First-principles data

Task: estimate the PBEsol result for SiC [F-43m] (in hydrostatic tension) (remark: not checked against measurements).
Answer: theoretical strength in hydrostatic tension at the first true-stress peak 38.9 GPa and mean linear engineering strain at peak stress 16 %

Q: What does r2SCAN give for BAs (boron arsenide) [F-43m] (in hydrostatic tension) (remark: not checked against measurements)?
A: The theoretical strength in hydrostatic tension at the first true-stress peak is 23.8 GPa, the mean linear engineering strain at peak stress is 16 % and the σ_ideal/(3B) is 0.057.